Simulation summary

formula  case  method  remark  result
V_O defect in the interface region of SiO2 on Si(001)  0.0 Å into the Si from interface 1, total charge 0, reaction: Si-Si + H2O → Si-OH + H-Si  r²SCAN+rVV10 + transition-state theory with a kT/h prefactor  one path at one site in one model; may include a change elsewhere in the stack; an end point may not be fully relaxed; not checked against measurements  base-10 logarithm of the zero-point-corrected forward rate in s⁻¹ at 125 °C -13.0; base-10 logarithm of the zero-point-corrected forward rate in s⁻¹ at 400 °C -2.2; log10 of the ZPE-corrected reverse rate constant in s⁻¹ at 125 °C -15.8; log10 of the ZPE-corrected reverse rate constant in s⁻¹ at 400 °C -3.8
a-HfO2/a-In2O3 interface with a nearby oxygen vacancy  5.4 Å into the amorphous HfO2 from interface 1, total charge +1, reaction: H in the O vacancy → the vacancy + H on a nearby anion  r²SCAN + transition-state theory with a kT/h prefactor  one path at one site in one model; not checked against measurements  base-10 logarithm of the zero-point-corrected forward rate in s⁻¹ at 125 °C -16.9; base-10 logarithm of the zero-point-corrected forward rate in s⁻¹ at 400 °C -4.5
two-Si-backed N dangling-bond trap near Si3N4 on polar-face Al0.25Ga0.75N  1.8 Å into the amorphous Si3N4 from interface 2, the N face, (000-1), of Al0.25Ga0.75N against Si3N4, total charge 0, reaction: among the atoms of N• + H2, a step that breaks N-H and N-H and forms N-Si, N-H and Si-H  RPBE + transition-state theory with a kT/h prefactor  one path at one site in one model; a more direct path may be much lower; not checked against measurements  base-10 logarithm of the zero-point-corrected forward rate in s⁻¹ at 125 °C -9.8; base-10 logarithm of the zero-point-corrected forward rate in s⁻¹ at 400 °C -0.3
gallium dangling bond back-bonded to three nitrogen atoms near the interface of SiO2 on polar GaN faces  0.7 Å into the GaN from interface 1, the Ga face, (0001), of GaN against SiO2, total charge 0, reaction: Ga• + H2O → Ga-OH + H  HISS + transition-state theory with a kT/h prefactor  one path at one site in one model; the released atom ends up bonded, not free; an end point may not be fully relaxed; may include a change elsewhere in the stack; not checked against measurements  base-10 logarithm of the zero-point-corrected forward rate in s⁻¹ at 125 °C -7.6; base-10 logarithm of the zero-point-corrected forward rate in s⁻¹ at 400 °C 1.0
regular Si–O bond near the interface between amorphous InGaZnO4 and amorphous SiO2 on top of it  0.1 Å into the amorphous InGaZnO4 from interface 2, total charge 0, reaction: Si-O + H2O → Si-OH + H-O  HSE06 + transition-state theory with a kT/h prefactor  one path at one site in one model; not checked against measurements  base-10 logarithm of the zero-point-corrected forward rate in s⁻¹ at 125 °C -5.3; base-10 logarithm of the zero-point-corrected forward rate in s⁻¹ at 400 °C 2.4
regular Si-O bond near the interface of SiO2 on Si0.5Ge0.5(001) strained to Si  0.6 Å into the Si0.5Ge0.5 from interface 1, total charge 0, reaction: Si-O + H2 → Si-H + H-O  r²SCAN+rVV10 + transition-state theory with a kT/h prefactor  one path at one site in one model; the reactants have a lower arrangement; not checked against measurements  base-10 logarithm of the zero-point-corrected forward rate in s⁻¹ at 125 °C -16.5; base-10 logarithm of the zero-point-corrected forward rate in s⁻¹ at 400 °C -4.2
S vacancy near the interface of a-HfO2 on ML WS2  1.5 Å into the monolayer WS2 from interface 1, total charge 0, reaction: the S vacancy + H2 → 2 H on its cations  HSE06+D3(BJ) + transition-state theory with a kT/h prefactor  one path at one site in one model; not checked against measurements  base-10 logarithm of the zero-point-corrected forward rate in s⁻¹ at 125 °C 5.5; base-10 logarithm of the zero-point-corrected forward rate in s⁻¹ at 400 °C 8.8; log10 of the ZPE-corrected reverse rate constant in s⁻¹ at 125 °C -2.5; log10 of the ZPE-corrected reverse rate constant in s⁻¹ at 400 °C 4.0
a Si dangling bond (backed by three C) near the interface of Al2O3 on 4H-SiC(0001)  0.8 Å into the 4H-SiC from interface 1, the Si face, (0001), of 4H-SiC against Al2O3, total charge 0, reaction: Si• + H2 → Si-H + H  HISS + transition-state theory with a kT/h prefactor  one path at one site in one model; the same calculation in HSE06 missed its lab check  base-10 logarithm of the zero-point-corrected forward rate in s⁻¹ at 125 °C 7.6; base-10 logarithm of the zero-point-corrected forward rate in s⁻¹ at 400 °C 10.0
SiO2 on Si0.75Ge0.25(001) strained to the silicon lattice  Si dangling bond (backed by two Si and one Ge, a centre of the Pb family) near the interface, 0.9 Å into the Si0.75Ge0.25 from interface 1, total charge 0, reaction: Si• + H2 → Si-H + H  HSE06 + transition-state theory with a kT/h prefactor  one path at one site in one model; the released atom ends up bonded, not free; this method missed its lab check  base-10 logarithm of the zero-point-corrected forward rate in s⁻¹ at 125 °C 0.6; base-10 logarithm of the zero-point-corrected forward rate in s⁻¹ at 400 °C 5.9
defect-free O site near the all-amorphous interface of HfO2 on InGa3Zn2O8  4.0 Å into the amorphous InGa3Zn2O8 from interface 2, total charge +1, reaction: O-H → H on another O, sought towards the channel's middle  r²SCAN + transition-state theory with a kT/h prefactor  one path at one site in one model; may include a change elsewhere in the stack; not checked against measurements  base-10 logarithm of the zero-point-corrected forward rate in s⁻¹ at 125 °C -0.3; base-10 logarithm of the zero-point-corrected forward rate in s⁻¹ at 400 °C 5.3
an O vacancy near the interface of amorphous HfO2 on amorphous SiO2  2.0 Å into the amorphous HfO2 from interface 1, total charge +1, reaction: H in the O vacancy → the vacancy + H on a nearby anion  r²SCAN + transition-state theory with a kT/h prefactor  one path at one site in one model; not checked against measurements  base-10 logarithm of the zero-point-corrected forward rate in s⁻¹ at 125 °C -22.9; base-10 logarithm of the zero-point-corrected forward rate in s⁻¹ at 400 °C -8.0
an O vacancy near the interface of Al2O3 on Al0.25Ga0.75N(0001)  0.8 Å into the amorphous Al2O3 from interface 1, the Ga face, (0001), of Al0.25Ga0.75N against Al2O3, total charge 0, reaction: the O vacancy + H2 → 2 H on its cations  HSE06 + transition-state theory with a kT/h prefactor  one path at one site in one model; an end point may not be fully relaxed; more than one step, with one saddle converged; not checked against measurements  base-10 logarithm of the zero-point-corrected forward rate in s⁻¹ at 125 °C 6.0; base-10 logarithm of the zero-point-corrected forward rate in s⁻¹ at 400 °C 9.1
O vacancy near the interface of a-SiO2 on ML MoS2  2.5 Å into the amorphous SiO2 from interface 1, total charge 0, reaction: Si-Si + H2 → Si-H + H-Si  HSE06+D3(BJ) + transition-state theory with a kT/h prefactor  one path at one site in one model; an end point may not be fully relaxed; not checked against measurements  base-10 logarithm of the zero-point-corrected forward rate in s⁻¹ at 125 °C -12.5; base-10 logarithm of the zero-point-corrected forward rate in s⁻¹ at 400 °C -1.9; log10 of the ZPE-corrected reverse rate constant in s⁻¹ at 125 °C -30.5; log10 of the ZPE-corrected reverse rate constant in s⁻¹ at 400 °C -12.5
a regular C-C bond near the interface of SiO2 on the polar faces of 4H-SiC (model 4)  1.1 Å into the 4H-SiC from interface 1, the Si face, (0001), of 4H-SiC against SiO2, total charge 0, reaction: C-C + H2 → C-H + H-C  HSE06 + transition-state theory with a kT/h prefactor  one path at one site in one model; not checked against measurements  base-10 logarithm of the zero-point-corrected forward rate in s⁻¹ at 125 °C -30.6; base-10 logarithm of the zero-point-corrected forward rate in s⁻¹ at 400 °C -12.6; log10 of the ZPE-corrected reverse rate constant in s⁻¹ at 125 °C -31.7; log10 of the ZPE-corrected reverse rate constant in s⁻¹ at 400 °C -13.2
a Ge dangling bond (backed by three Ge) near the interface of Al2O3 on Ge(001)  0.6 Å into the Ge from interface 2, the lower (001) face of Ge against Al2O3, total charge 0, reaction: Ge• + H2 → Ge-H + H  LC-ωPBE + transition-state theory with a kT/h prefactor  one path at one site in one model; the released atom ends up bonded, not free; an end point may not be fully relaxed; not checked against measurements  base-10 logarithm of the zero-point-corrected forward rate in s⁻¹ at 125 °C -1.0; base-10 logarithm of the zero-point-corrected forward rate in s⁻¹ at 400 °C 4.9
a Si dangling bond (backed by two Ge and one O) near the interface of HfO2/SiO2 on Si0.75Ge0.25(001) strained to Si  0.4 Å into the Si0.75Ge0.25 from interface 4, the lower (001) face of Si0.75Ge0.25 against SiO2, total charge 0, reaction: Si-H → bare Si + H on a nearby anion  HISS + transition-state theory with a kT/h prefactor  one path at one site in one model; the same calculation in HSE06 missed its lab check  base-10 logarithm of the zero-point-corrected forward rate in s⁻¹ at 125 °C -23.4; base-10 logarithm of the zero-point-corrected forward rate in s⁻¹ at 400 °C -8.3